First-principles data

Al3InC3 (R-3m), random alloy by hybrid DFT (HSE06) → calculated band gap 1.9 eV
ZnSe0.889Te0.111 (F-43m, No. 216), chemically disordered alloy by hybrid DFT (HSE06) → calculated band gap 2.3 eV
BN0.75P0.25 (P21/m), random alloy by hybrid DFT (HSE06) (remark: The cell didn't keep the structure that is given, since its atoms moved up to 1.9 Å from their sites and it was strained by 19%, so its values are those of a distorted form) → calculated band gap 3.6 eV
CaTi4(PO4)6 (R-3) by DFT (r2SCAN) → calculated band gap 3.3 eV
Pt0.048Sn0.952Se2 (P-3m1, No. 164), chemically disordered alloy by hybrid DFT (HSE06) → calculated band gap 1.3 eV
LuP0.5V0.5O4 (I41/amd, No. 141), chemically disordered alloy by hybrid DFT (HSE06) → calculated band gap 4.8 eV
monoclinic ordered MnTe0.5Se1.5 (Pm, No. 6) by r2SCAN+rVV10 → calculated band gap 0.0 eV
tetragonal Rh3RuTi4 (P4/mmm, No. 123) by DFT (r2SCAN) → calculated band gap 0.0 eV
Pd7Se2 (P21/c) by DFT (r2SCAN) → calculated band gap 0.0 eV
Bi4Ge0.5Sn0.5Te7 (P-3m1), random alloy by hybrid DFT (HSE06) → calculated band gap 0.9 eV
ZrGe0.9Si0.1O4 (I41/a), random alloy by hybrid DFT (HSE06) → calculated band gap 5.8 eV
tetragonal Cu3SmBa2O6 (P4/mmm, No. 123) by DFT (r2SCAN) (remark: 4f levels left out) → calculated band gap 0.1 eV
Hf0.233Ti0.767S3 (P21/m), random alloy by hybrid DFT (HSE06) → calculated band gap 1.3 eV
tetragonal PdCaBN (P4/nmm, No. 129) by DFT (r2SCAN) → calculated band gap 0.0 eV
SiSeS (C2/m) by r2SCAN+rVV10 → calculated band gap 2.5 eV
Mg0.889Pb0.111Se (Fm-3m, No. 225), chemically disordered alloy by hybrid DFT (HSE06) → calculated band gap 2.4 eV